Calculated properties

crystal	space group	case	method	remark	valence band maximum below the vacuum level [eV]	lab value
(10-10)-oriented Mn2TiO6 surface	P-31m, no. 162	16.5 Å thick layer	r2SCAN	not the ground state	5.9	-
InAsS3	-	Vac(S)^0 defect (next to 1 As and 2 In) in a sheet, 20-atom supercell	LDA	doubtful	5.5	-
(100)-oriented Ru2SrBaO6 surface	I-42m, no. 121	5.6 Å thick layer	HSE06	-	4.6	-
ZrPtSe4	C2/m	sheet, 1 layer	r²SCAN+D3(BJ)	-	5.6	-
La2PdO2	I4/mmm	(100) surface, 7.9 Å film	vdW-DF2	-	3.1	-
Pt3PdS8	R-3m	sheet, 1 layer	LDA	-	6.5	-
(11-20)-oriented AlBN2 surface	R3m, no. 160	5.7 Å thick layer	SCAN+rVV10	-	5.5	-
Li2NbO3	C2/m	(010) surface, 8.8 Å film	r²SCAN+D3(BJ)-ATM	-	4.3	-
Na2PtS2	Immm	(010) surface, 16.5 Å film	r2SCAN	-	4.9	-
(001)-oriented MoYN3 surface	C2/c, no. 15	5.8 Å thick layer	HSE06	-	5.9	-
La2GeI2	R-3m, no. 166	two-dimensional structure, 1 layer thick	rev-vdW-DF2	-	5.0	-
(10-10)-oriented HfPo surface	P6_3/mmc, no. 194	6.4 Å thick layer	r2SCAN	-	3.7	-
(11-20)-oriented Al2Ga2NP3 surface	R3m, no. 160	5.5 Å thick layer	HISS	-	6.1	-
LaCoN3	P-1	(100) surface, 4.0 Å film	BLYP	-	2.6	-
(001)-oriented In2O3 surface	C2/m, no. 12	6.6 Å thick layer	PBEsol	-	6.7	In2O3 (Ia-3): ionisation energy 8.15 eV
(10-10)-oriented Fr3OI surface	P6_3/mmc, no. 194	7.0 Å thick layer	PBEsol	-	3.4	-
ZrS2	-	(001) slab, ~13 Å thick	HSE06	-	6.4	-
(110)-oriented Cs5H4Br surface	C2/m, no. 12	13.0 Å thick layer	r2SCAN	-	3.1	-
(110)-oriented BaSrCdPBi surface	Cmc2_1, no. 36	13.3 Å thick layer	SCAN	-	2.8	-
(010)-oriented SnRbCl3 surface	Amm2, no. 38	19.0 Å thick layer	MS0	doubtful: the cells may differ in a second way, such as a distortion that only some of them made, so their differences needn't come from the stated change	5.1	-
Li6AsSb	P-6m2	(11-20) surface, 4.5 Å film	mBEEF	-	3.6	-
(010)-oriented Mg2C3 surface	C2/m, no. 12	11.6 Å thick layer	LDA	-	4.4	-
BAs	-	(110) slab, ~12 Å thick	r²SCAN+D3(BJ)	-	5.3	-
(010)-oriented ScY2LaO6 surface	Cm, no. 8	3.7 Å thick layer	vdW-DF-C09	-	4.6	-
InZnVF6	P312	(11-20) surface, 5.3 Å film	PBEsol+U	-	5.6	-
CrNa3O4	-	(100) slab, around 10 Å in thickness, indices relative to the ordered structure's axes, outermost O exchanged for S	MS-B86bl	-	4.5	-
(100)-oriented CuLaO3 surface	Pbcm, no. 57	8.0 Å thick layer	vdW-DF-C09	-	5.0	-
(001)-oriented Sn2GeSi surface	P2_1/m, no. 11	hydrogen-terminated film, 20.9 Å thick	HSE12s	-	4.7	-
(010)-oriented NbScO4 surface	C2/c, no. 15	10.5 Å thick layer	r2SCAN	doubtful: the cells may differ in a second way, such as a distortion that only some of them made, so their differences needn't come from the stated change	6.9	-
Mo3W2S5Se5	Cm, no. 8	two-dimensional structure, 2-layer-thick film	rVV10	doubtful	5.5	-
(11-20)-oriented Zn2HgMgTe4 surface	P3m1, no. 156	6.6 Å thick layer	PBEsol	-	5.4	-
InP	-	(110) film, about 10 Å thick	PBEsol	-	5.2	-